{"formula": "monoclinic Cu2Fe2Ge4O13", "sg": "P2_1/m", "xc": "Boltzmann equation in r²SCAN+U", "remark": "without scattering by spins", "ratio of the best direction's lattice thermal conductivity to the worst's at 300 K by the Boltzmann equation in r2SCAN+U": 1.39, "lattice thermal conductivity in r2SCAN+U at 300 K in the worst direction [W/(m K)]": 2.85, "mean lattice thermal conductivity at 300 K by the Boltzmann equation in r2SCAN+U [W/(m K)]": 3.24}
{"formula": "monoclinic SnGeS3", "sg": "P2_1/c", "xc": "TASK", "calculated excess of the least direct gap over the band gap in TASK [eV]": 0.24}
{"formula": "russellite bismuth tungsten oxide", "xc": "PBEsol, for one domain at 0 K", "size of the longitudinal piezoelectric coefficient d along c [pC/N]": 27.8}
{"formula": "orthorhombic RbBiZnTe3", "sg": "Cmcm", "case": "(010) slab", "xc": "r2SCAN", "surface energy [J/m²]": 0.21}
{"formula": "trigonal Hf2CoCuGe2", "sg": "P3m1", "xc": "r2SCAN", "width of the hyperbolic range of photon energy [eV]": 0.00, "chroma C*": 1, "lightness L*": 76, "redness a*": 0.00, "yellowness b*": 0.0, "share of sunlight that a flat surface absorbs [%]": 49}
{"formula": "monoclinic Sc2GaV2O8", "sg": "C2/m", "xc": "r2SCAN", "remark": "the magnetic order is undecided", "net moment [μB per atom]": 0.23}
{"formula": "orthorhombic BaCrF5", "sg": "P2_12_12_1", "xc": "HSE06", "calculated least direct gap [eV]": 5.85, "calculated band gap with spin-orbit coupling [eV]": 5.84}
{"formula": "orthorhombic Ca2ZnP2", "sg": "Cmc2_1", "xc": "HSE06", "calculated band gap [eV]": 1.69}
{"formula": "orthorhombic FeIr5Al6", "sg": "Cmmm", "case": "wavelength: 633, thickness: 10", "xc": "r²SCAN, from the optical spectrum", "plasma energy of the free electrons [eV]": 4.99}
{"formula": "monoclinic Sn3S4", "sg": "C2/m", "xc": "r²SCAN+rVV10", "density [g/cm³]": 4.75, "energy above competing phases [meV/atom]": 90, "cohesive energy [eV/atom]": 3.68}
{"formula": "hexagonal Sm3CuGeS7", "sg": "P6_3", "xc": "r2SCAN", "volume [Å³ per atom]": 21.3}
{"formula": "Si2BP", "sg": "I-42d", "xc": "derived from AMSET without the carriers' screening of phonons (r²SCAN's bands fitted to HSE06's, with spin-orbit coupling), and from the phonons' Boltzmann equation (r²SCAN)", "peak figure of merit with holes at 900 K for the lattice scaled from 300 K": 0.145}
{"formula": "tetragonal La2NiO4", "sg": "P4_2/ncm", "xc": "r²SCAN+U", "free path beyond which half of the heat is carried at 300 K by the Boltzmann equation in r2SCAN+U [nm]": 13.5, "share of the heat-carrying phonons' scattering that is by four-phonon collisions at 300 K by the Boltzmann equation in r2SCAN+U [%]": 11.5}
{"formula": "ceria (CeO2)", "sg": "Fm-3m", "case": "temperature: 300", "xc": "PBEsol", "lattice thermal conductivity along c at 300 K by the Boltzmann equation in PBEsol [W/(m K)]": 15.25, "observed": "thermal conductivity = 12.1 W/(m K) (ceramic, 99+% pure, density 7.0 g/cm3)"}
{"formula": "rhombohedral ScSb3S6", "sg": "R-3", "case": "(11-20) slab", "xc": "r²SCAN+rVV10", "ionization potential [eV]": 5.90}
{"formula": "tetragonal HfTiSb", "sg": "I4/mmm", "case": "(001) slab", "xc": "r2SCAN", "work function [eV]": 3.25}
{"formula": "orthorhombic Y2NiAlGe5", "sg": "Amm2", "xc": "linear response in r²SCAN", "electron-phonon coupling λ": 0.62}
{"formula": "Zr3Te2", "sg": "I4/mmm", "xc": "r²SCAN, for the best-conducting or the mean polarisation", "remark": "above a zero of ε1 at 0.79 eV that is too damped to count", "energy of the lowest plasmon for the best-conducting or the mean polarisation [eV]": 17.60}
{"formula": "CuAl3P2Se2", "sg": "P-4m2", "case": "(001) surface", "xc": "r2SCAN", "ionization potential [eV]": 6.08}
{"formula": "Sc6Zr2O", "sg": "C2/m", "xc": "r2SCAN", "net moment [μB per atom]": 0.00}
{"formula": "NiAs-type beryllium selenide", "xc": "r²SCAN+rVV10", "net moment [μB per atom]": 0.00}
{"formula": "HfSbTe", "sg": "C2/m", "case": "temperature: 300", "xc": "Boltzmann equation in the hybrid HSE06", "remark": "without scattering by electrons, k-mesh untested; metallic, and in good metals electrons carry most of the heat; the lattice part leaves out scattering by electrons, so may be too high", "mean lattice thermal conductivity in HSE06 at 300 K [W/(m K)]": 9.08, "lattice thermal conductivity in its worst direction at 300 K by the Boltzmann equation in HSE06 [W/(m K)]": 7.79, "ratio of the best direction's lattice thermal conductivity to the worst's at 300 K by the Boltzmann equation in HSE06": 1.29}
{"formula": "cubic rhodium monosilicide", "sg": "P2_13", "xc": "r2SCAN", "energy of formation [eV per atom]": -0.81, "observed": "formation enthalpy = -122.17 kJ/mol, or -0.63312 eV/atom"}
{"formula": "orthorhombic Ca2SiO4 (calcium orthosilicate)", "sg": "Imma", "xc": "r2SCAN", "net moment [μB per atom]": 0.00}
{"formula": "orthorhombic BaTa2O6 (barium metatantalate)", "sg": "Pbam", "xc": "r²SCANh", "calculated least direct gap [eV]": 4.92, "calculated band gap with spin-orbit coupling [eV]": 4.28, "density [g/cm³]": 7.97, "energy above competing phases [meV/atom]": -48, "observed": "BaTa2O6 (hexagonal, P6/mmm): density = 7.65 g/cm³ (experimental density); BaTa2O6 (orthorhombic): band gap = 4.1 eV; BaTa2O6 (tetragonal, P4/mbm): band gap = 3.8 eV"}
{"formula": "tetragonal Pt4BeZn3", "sg": "P4/mmm", "xc": "r2SCAN", "density [g/cm³]": 15.20, "energy above competing phases [meV/atom]": 3, "cohesive energy [eV/atom]": 4.53, "states at Fermi level [per eV per atom]": 0.20}
{"formula": "wurtzstannite Cu2HgGeS4", "case": "temperature: 300, bands: hse06, carriers: holes, doping: 19", "xc": "AMSET without the carriers' screening of phonons (r²SCAN's bands fitted to HSE06's, with spin-orbit coupling)", "mobility of holes at 300 K by AMSET [cm²/(V s)]": 21, "mobility of holes at 300 K by AMSET along the second-best axis [cm²/(V s)]": 22, "share of polar phonons in the pure crystal's scattering of holes at 300 K [%]": 96, "rate at which polar phonons scatter holes in the pure crystal at 300 K [per ps]": 74.5, "mobility with 10¹⁹ holes per cm³ at 300 K by AMSET [cm²/(V s)]": 16, "conductivity with 10¹⁹ holes per cm³ at 300 K by AMSET [S/cm]": 26}
{"formula": "tetragonal LiCuAl2Te4", "sg": "I-4", "xc": "derived from AMSET without the carriers' screening of phonons (r²SCAN's bands fitted to HSE06's, with spin-orbit coupling), and from the phonons' Boltzmann equation (r²SCAN+rVV10)", "peak figure of merit with holes at 300 K for the calculated lattice": 0.0376}
{"formula": "YFe5B2", "sg": "Immm", "xc": "r2SCAN", "width of the hyperbolic range of photon energy [eV]": 0.00, "chroma C*": 1, "lightness L*": 79, "redness a*": 1, "yellowness b*": 0.0, "least plasma energy over polarisations [eV]": 3.71}
{"formula": "tetragonal ZnAl2Si", "sg": "P4/mmm", "case": "(111) slab", "xc": "r²SCAN+rVV10", "work function [eV]": 4.12}
{"formula": "tetragonal HfVSi", "sg": "I4/mmm", "xc": "r2SCAN", "energy of formation [eV per atom]": -0.77}
{"formula": "chalcopyrite AgAlSe2", "sg": "I-42d", "xc": "Boltzmann equation in r²SCAN+rVV10", "share of the lattice thermal conductivity that is tunnelling between modes in r2SCAN with dispersion forces at 300 K [%]": 19.1, "ratio of the best direction's lattice thermal conductivity to the worst's at 300 K by the Boltzmann equation in r2SCAN": 1.25, "lattice thermal conductivity in its worst direction at 300 K by the Boltzmann equation in r2SCAN [W/(m K)]": 0.61, "mean width of the phonons, as a share of their frequency, in r2SCAN with dispersion forces at 300 K [%]": 4.8, "mean lattice thermal conductivity at 300 K by the Boltzmann equation in r2SCAN [W/(m K)]": 0.71}